First-principles data

formula  space group  case  method  remark  result
F at the Σ11 [1-10] symmetric tilt grain boundary with (113) boundary plane in fcc Ir  -  replacing Ir, 2.72 solute atoms per nm²  DFT (r2SCAN)  -  minimum F-Ir internuclear distance 2.05 angstrom; Bader partial charge on the F solute -0.65 e; extra boundary-normal displacement of the grains compared with the clean boundary (positive = expansion) -0.03 angstrom
α-aluminum oxide  R-3c, #167  (H_i–Cl_O) defect complex, charge +1, spin 1/2, about C1 symmetry, nucleus: H with 2 Al at 1.83 to 1.93 Å and 6 O at 2.00 to 2.09 Å, part of the defect and with the most spin  hybrid DFT (HSE06)  this charge is never the stable one  isotropic hyperfine constant a of the ¹H nucleus 1395 MHz; electron–nuclear dipolar coupling A_dip of ¹H (A∥ = A_iso + 2A_dip) 9.58 MHz; net spin within the atom's Voronoi cell 0.644 electrons; Ns↑ − Ns↓ in the atom's PAW sphere 0.362 electrons; net p-electron spin within the atom's projector augmented-wave sphere 0.002 electrons